Calculated properties

crystal & space group & theory & mean atomic volume [Å3/atom] \\
\hline
Ta12Cu3Ni & I4/mmm & r2SCAN+rVV10 & 16.3 \\